DFT results

The (001) facet of Al12Mo in Im-3 (11.3 Å thick layer) was studied in PBEsol, where its surface energy equals 1.34 J/m2.